Calculated properties

At the r²SCAN ΔSCF on r²SCAN+rVV10 geometries level, a C atom (in C6H20HfN3O3Zr; bonded to 3 H and N; one of 6 alike) of the adsorbed product of the step Zr-O-H* + Hf(NMe2)4 → Zr-O-Hf(NMe2)3* + HNMe2 (earlier: ZrCl4 binds at O-H and loses Cl as HCl, then H2O replaces the grafted group's Cl with OH, releasing HCl (three times)) on OH-terminated α-cristobalite SiO$_2$(101) bearing 4.9 single Si–OH groups per square nanometer (areal coverage of 0.61 per square nanometer) (remark: not checked against measurements; the product may have lower forms) shows a C 1s BE shift from C attached to 3 H and one N in TDMAHf vapor of -0.24 eV, an initial-state C 1s binding energy shift (vs. C bound to 3 H and N in gaseous TDMAH) of 0.40 eV and a ΔBE_final-state(C 1s) vs. C bonded to 3 H and N in Hf(NMe2)4(g) of -0.64 eV.